Simulation summary

- YRhBi (F-43m, cubic): DFT (r2SCAN) electrons per atom (filled shells, Bi 6p) 3.5, band centre from the Fermi level (filled shells, Bi 6p) -2.66 eV